1. hafnium vanadium oxide HfV4O12 in Pbcn: r2SCAN integrated intensity of the strongest infrared band 4124 km/mol per formula unit, volume-normalised total infrared band strength 69.42 km/mol per Å³, ratio of strongest-line to total infrared intensity (I_max/I_tot) 19 %, ω_max(Γ) without LO-TO splitting 1087 cm-1
2. ruthenium disulfide (RuS2) in Pnnm: r2SCAN integrated intensity of the strongest infrared band 361 km/mol per formula unit, volume-normalised total infrared band strength 20.67 km/mol per Å³, ratio of strongest-line to total infrared intensity (I_max/I_tot) 38 %, ω_max(Γ) without LO-TO splitting 471 cm-1
3. Sr2Mn2BiSbH2 in P4mm: r2SCAN integrated intensity of the strongest infrared band 5879 km/mol per formula unit, volume-normalised total infrared band strength 64.84 km/mol per Å³, ratio of strongest-line to total infrared intensity (I_max/I_tot) 51 %, ω_max(Γ) without LO-TO splitting 847 cm-1